beta-MoSi₂, +0.8% biaxial strain in the (10-10) plane | HSE06 hybrid DFT | c 6.600 Å | crystal density 6.316 g/cm³ | mean nearest-neighbour (NN) spacing 2.559 Å | shortest Mo–neighbor distance in the first coordination shell 2.569 Å | distance from Mo to its farthest first-shell neighbor 2.676 Å | strain perpendicular to the (101̄0) plane -0.365 % [lab value: unstrained MoSi2 (CrSi2 type, P6222): a = 4.605, c = 6.56 Å (low-temperature phase); unstrained MoSi2 (β, CrSi2 type, P6222): density 6.32 g/cm³]
V₃W₄ (R3̄, #148) | r2SCAN meta-GGA | crystal density 14.34 g/cm³ | mean nearest-neighbour (NN) spacing 2.651 Å | cell parameter a 11.52 Å | c 5.366 Å | avg. NN distance at the W site (8 neighbors) 2.675 Å
MgPbSSe (R3m, #160) | DFT (PBEsol) (remark: doubtful) | mean clamped-ion dielectric constant 10.11 | directionally averaged long-wavelength refractive index 3.180
SrYMg₄Pd₂ (Amm2, #38) | MACE-MPA-0 (machine-learned potential) (remark: without LO-TO splitting) | ω_max(Γ) 228 1/cm
Ag₂HgGeS₂Se₂ (Fmm2, #42) | DFT-LDA (remark: doubtful: it includes the strain energy of another functional's geometry) | formation enthalpy -0.2 eV atom⁻¹
Sc₂GeTe (I4̄2d, #122) | DFT (PBEsol) | formation enthalpy -0.5 eV atom⁻¹
Hf₂ScN (P6₃/mmc, #194) | HSE06 hybrid DFT | lowest zone-center optical phonon frequency (negative if imaginary) 43.92 1/cm
AgCd₂InSe₄ (Cm, #8) | PET-MAD-S 1.6 (machine-learned potential) | B_0 44 GPa
Pd4In3Sn3 (P2/c) | PET-OMat-S (machine-learned potential) | polycrystalline shear modulus in the Voigt-Reuss-Hill approximation 21.36 GPa | VRH Young's modulus 58.80 GPa | isotropic Poisson ratio (VRH) 0.377 | longitudinal sound velocity v_l (polycrystalline) 3.500 km s⁻¹ | transverse sound velocity v_t of the polycrystalline aggregate 1.558 km s⁻¹ | elastic Debye temperature θ_D 188.9 K
SnSi₃S₈ (C2, #5) | MACE-MPA-0 (machine-learned potential) | formation enthalpy -0.6 eV atom⁻¹
Cu₄Zn₂SiGeS₄Te₄ (Amm2, #38) | HLE16 | calculated lowest direct bandgap 0.246 eV
TaCu₂ (I4/mmm, #139) | SG4 | stiffness matrix element C13 165.5 GPa | stiffness matrix element C33 200.6 GPa | stiffness matrix element C44 116.1 GPa | isotropic Poisson ratio (VRH) 0.362 | longitudinal sound velocity v_l (polycrystalline) 4.509 km s⁻¹ | transverse sound velocity v_t of the polycrystalline aggregate 2.099 km s⁻¹